First-principles data

## initially bare InP(110), after adsorbing 8.2 Cl per nm², reaction 1/2 Cl2(g) → Cl(surface), 1.47 nm² cell
RPBE//r2SCAN+rVV10 results
remark: r2SCAN+rVV10 missed its lab check on metals; a rebuilt layer, which a real surface needn't reach
average reaction energy from zero to this coverage: -1.34 eV
coverage-averaged reaction energy, 5.4 nm⁻² → this coverage: -0.99 eV

## bare W(110) following oxygen adsorption, 10.6 × 10¹⁴ cm⁻² O added, reaction O(g) → O(surface), 0.85 nm² surface cell
r2SCAN+rVV10 results
remark: this method missed its lab check
average reaction energy from zero to this coverage: -7.23 eV

## AlN(10-10), with one F on each top Al and one H on each top N, after replacing 2.2 N per nm² by 3 F each, reaction N(surface) + 3 HF(g) → 3 F(surface) + NH3(g), 0.93 nm² surface cell
RPBE//r2SCAN+rVV10 results
remark: not checked against measurements; a rebuilt layer, which a real surface needn't reach
average reaction energy from zero to this coverage: -1.70 eV
coverage-averaged reaction energy, 1.1 nm⁻² → this coverage: -1.43 eV

## clean p(2×2)-reconstructed Si(100) surface with asymmetric (buckled) dimers after uptake of 8.5 Cl atoms/nm², reaction Cl(g) → Cl(surface), 1.18 nm² surface cell
rev-vdW-DF2//r2SCAN+rVV10 results
remark: r2SCAN+rVV10 missed its lab check on metals; a rebuilt layer, which a real surface needn't reach
average reaction energy from zero to this coverage: -3.69 eV

## hydroxylated monoclinic HfO2(001), with 7.6 bridging OH per nm², after replacing 0.9 OH per nm² by F, reaction OH(surface) + HF(g) → F(surface) + H2O(g), 1.05 nm² cell
HSE06//r2SCAN+rVV10 results
remark: not checked against measurements
average reaction energy from zero to this coverage: -0.49 eV

## rearranged bare (010) surface of β-Ga$_{2}$O$_{3}$ after fluorine replaces 10.2 oxygen atoms per square nanometer in a ratio of 2 F to one O, reaction O(surface) + 2 HF(g) → 2 F(surface) + H2O(g), 1.37 nm² surface cell
RPBE//r2SCAN+rVV10 results
remark: not checked against measurements; a rebuilt layer, which a real surface needn't reach
average reaction energy from zero to this coverage: -1.09 eV
coverage-averaged reaction energy, 7.3 nm⁻² → this coverage: -0.69 eV

## hydroxylated α-Al2O3(0001), with 15.3 bridging OH per nm², after adsorbing 2.9 HCl per nm², reaction HCl(g) → HCl(surface, split or whole), 1.37 nm² cell
rev-vdW-DF2//r2SCAN+rVV10 results
remark: not checked against measurements
average reaction energy from zero to this coverage: -0.75 eV
coverage-averaged reaction energy, 1.5 nm⁻² → this coverage: -0.62 eV

## rearranged fluorinated m-ZrO$_{2}$(-111) with surface F, after HF adsorption to a coverage of 1.5 nm⁻², reaction HF(g) → HF(surface, split or whole), 1.33 nm² surface cell
HSE06//r2SCAN+rVV10 results
remark: not checked against measurements
average reaction energy from zero to this coverage: -0.66 eV
coverage-averaged reaction energy, 0.8 nm⁻² → this coverage: -0.56 eV

## (110) face of Mo carrying half a monolayer of O adatoms in threefold hollows with 2×1 periodicity, following adsorptive uptake of 3.6 Cl per nm², reaction Cl(g) → Cl(surface), 1.12 nm² surface cell
r2SCAN+rVV10 results
remark: this method missed its lab check; a rebuilt layer, which a real surface needn't reach
average reaction energy from zero to this coverage: -3.99 eV

## initially bare GaN(10-10), after adsorbing 12.2 F per nm², reaction HF(g) → F(surface) + 1/2 H2(g), 0.99 nm² cell
HSE06//r2SCAN+rVV10 results
remark: not checked against measurements; a rebuilt layer, which a real surface needn't reach
average reaction energy from zero to this coverage: -0.25 eV

## initially bare Ge(100), with buckled dimers (p(2×2)), after adsorbing 4.7 Br per nm², reaction 1/2 Br2(g) → Br(surface), 1.28 nm² cell
HSE06//r2SCAN+rVV10 results
remark: r2SCAN+rVV10 missed its lab check on metals
average reaction energy from zero to this coverage: -1.75 eV
coverage-averaged reaction energy, 3.1 nm⁻² → this coverage: -1.60 eV

## monolayer MoS$_{2}$ with 11.5 × 10¹⁴ cm⁻² of adsorbed oxygen, reaction 1/2 O2(g) → O(surface), 1.40 nm² surface cell
rev-vdW-DF2//r2SCAN+rVV10 results
remark: not checked against measurements; a rebuilt layer, which a real surface needn't reach
average reaction energy from zero to this coverage: -1.21 eV
coverage-averaged reaction energy, 8.6 nm⁻² → this coverage: -1.30 eV

## fluorinated (110) surface of rutile SnO$_{2}$, with initial terminal and bridging F coverages of 4.7 and 4.7 nm⁻², respectively, after substituting 2 F for each of 4.7 O per nm², reaction O(surface) + F2(g) → 2 F(surface) + 1/2 O2(g), 1.29 nm² surface cell
rev-vdW-DF2//r2SCAN+rVV10 results
remark: not checked against measurements; a rebuilt layer, which a real surface needn't reach; sensitive to the slab's thickness
average reaction energy from zero to this coverage: -3.20 eV

## NiO(100), initially unterminated, after 2.9 O/nm² were exchanged for 2 Cl each, reaction O(surface) + 2 HCl(g) → 2 Cl(surface) + H2O(g), 1.38 nm² surface cell
r2SCAN+rVV10 results
remark: not checked against measurements; a rebuilt layer, which a real surface needn't reach
average reaction energy from zero to this coverage: -1.52 eV
coverage-averaged reaction energy, 0.7 nm⁻² → this coverage: -1.59 eV

## bare Al(111) following hydrogen adsorption, 29.0 × 10¹⁴ cm⁻² H added, reaction 1/2 H2(g) → H(surface), 0.83 nm² surface cell
RPBE//r2SCAN+rVV10 results
remark: r2SCAN+rVV10 missed its lab check; a rebuilt layer, which a real surface needn't reach
average reaction energy from zero to this coverage: 0.20 eV
coverage-averaged reaction energy, 21.8 nm⁻² → this coverage: 0.24 eV

## hydroxyl-terminated anatase-phase TiO$_{2}$(001) carrying 4.7 singly coordinated OH groups per nm², after 3.1 OH groups per nm² were each replaced by one F, reaction OH(surface) + 1/2 F2(g) → F(surface) + 1/2 O2(g) + 1/2 H2(g), 1.28 nm² surface cell
RPBE//r2SCAN+rVV10 results
remark: not checked against measurements; a rebuilt layer, which a real surface needn't reach
average reaction energy from zero to this coverage: -0.85 eV